Computed values

Formula, Space group, Functional, Calculated smallest direct gap [eV]
Sc2S2Se, "R-3m, #166", rev-vdW-DF2, 2.132